formula & space group & system & functional & calculated energy gap [eV] \\
\hline
ScSCl & P$\bar{6}$m2 & - & r2SCAN0 & 3.42 \\
AlBAsSb & Pmm2 & - & BEEF-vdW & 0.00 \\
HHgCl$_{3}$ & P$\bar{1}$ & at 3 GPa & HSE06+D3 & 3.96 \\
ordered K$_{0.25}$Na$_{0.75}$CN & Pm & - & HSE06 & 7.19 \\